DFT results

NiNbSe3 in P2_1/m, #11 by r2SCAN+rVV10 (remark: metallic, and in good metals electrons carry most of the heat) → bulk-to-shear modulus ratio 1.65, speed of sound (longitudinal) 3.34 km/s, shear sound velocity 1.93 km/s, mean sound velocity v_m 2.15 km/s, θ_D 230 K, theoretical minimum κ_L 0.52 W m⁻¹ K⁻¹
VNb2Te4Se2 in P3m1, #156 by r2SCAN+rVV10 → (ρλ)_max (worst transport axis) 161 ×10⁻¹⁶ Ω m², current spin polarization -7 %
VZnFrP6O18 in P1, #1 by r2SCAN+U → magnetisation μ_0M 0.058 T
RuZr2Sc in Imm2, #44 by r2SCAN → ω_p 3.60 eV, Fermi-surface rms average of v_F 4.07 ×10⁵ m/s, resistivity–mean free path product (ρλ) 16.8 ×10⁻¹⁶ Ω m², plasma frequency along the direction where it is lowest 3.44 eV, highest plasma frequency ω_p in any direction 3.82 eV, ρλ along the most favorable axis 14.6 ×10⁻¹⁶ Ω m²
SrLa2Zn3 in P4/mmm by r2SCAN → lightness in the CIE L*a*b* color space 83, color coordinate a* -4, CIELAB b* (+ yellow, − blue) 1, metric chroma C*_ab 4
PdZr6N in P-1, #2 by r2SCAN → (ρλ)_max (worst transport axis) 25.0 ×10⁻¹⁶ Ω m²
CsYbGeTe3 in Cmcm by r2SCAN+rVV10 → avg. Bader vol. (Cs) 39.7 Å³, avg. Bader vol. (Yb) 18.2 Å³, avg. Bader vol. (Ge) 21.6 Å³, avg. Bader vol. (Te) 48.8 Å³
Al9Pd4La11 in Cmmm, #65 by r2SCAN → La 5d PDOS at E_F (states/eV/La atom) 0.63, La 4f PDOS at E_F (states/eV/La atom) 0.092, Pd 4d PDOS at E_F (states/eV/Pd atom) 0.12, Al 3p PDOS at E_F (states/eV/Al atom) 0.37
Sn4In4Mg in I4/mmm, #139, 119Sn Mössbauer spectrum by r2SCAN → isomeric shift of Sn referred to CaSnO3 or SnO2 2.79 mm/s, ΔE_Q(Sn) 0.39 mm/s, electric field gradient (EFG) V_zz at tin nuclei -4.66 ×10²¹ V/m², asymmetry parameter of the electric field gradient at Sn 0.14
Sc6SiTe3Se2 in C2/m by r2SCAN → Sc 3d PDOS at E_F (states/eV/Sc atom) 0.92, Si 3p PDOS at E_F (states/eV/Si atom) 0.046, Te 5s PDOS at E_F (states/eV/Te atom) 0.003, Te 5p PDOS at E_F (states/eV/Te atom) 0.070, Se 4p PDOS at E_F (states/eV/Se atom) 0.041
NpCsF4 in Pnma, #62 by r2SCAN+U → magnetization M 0.00 Bohr magnetons per atom
WNi in P21/m by r2SCAN → DOS(E_F) (with SOC) 0.83 per eV per atom, cohesive energy with SOC 6.01 eV/atom
CuTlPSe3 in P2_1/c, #14 by r2SCAN → ΔE(VB1–VB2) 0.00 eV
IrHgTlF6 in P-31c, #163 by r2SCAN shifted to the HSE06 gap with spin–orbit coupling → calculated onset–gap separation (E_onset − E_gap) 0.21 eV, photon energy at which the direct absorption coefficient reaches 10 μm⁻¹ 2.22 eV, α_dir(589 nm) 0.00 per μm, ideal solar cell efficiency for a 0.5 μm thick absorber with direct absorption only 15.6 %
ordered Sr0.5Ca0.5MgSi in P-3m1, #164 by r2SCAN → electric field gradient (EFG) V_zz at strontium nuclei -1.17 ×10²¹ V/m², asymmetry parameter of the electric field gradient at Sr 0.00, modulus of the strontium nuclear quadrupole coupling e²Qq/h 8.66 MHz, highest ν_NQR(Sr) 1.44 MHz, electric field gradient (EFG) V_zz at calcium nuclei 0.11 ×10²¹ V/m², asymmetry parameter of the electric field gradient at Ca 0.00
Ni5SiTe2 in I4/mmm, #139 by r2SCAN+rVV10 → reflectivity for light of wavelength 450 nm 53 %, reflectivity for light of wavelength 550 nm 61 %, reflectivity for light of wavelength 633 nm 63 %, reflectivity for light of wavelength 650 nm 63 %